Task: estimate the DFT-LDA result for corundum-type Mg4Ta2O9 [No. 165] (P-3c1 ordering, 50% unlike pairs) (remark: doubtful: it includes the strain energy of another functional's geometry).
Answer: energy of formation -3.2 eV per atom